DFT results

[PBEsol+U] CrLaF6 (Fm-3m) (remark: doubtful): electron effective mass m* = 1.87 m_e